{"formula": "Rb2AgBr3", "sg": "Pnma", "xc": "r2SCAN+rVV10", "calculated smallest direct gap [eV]": 3.19}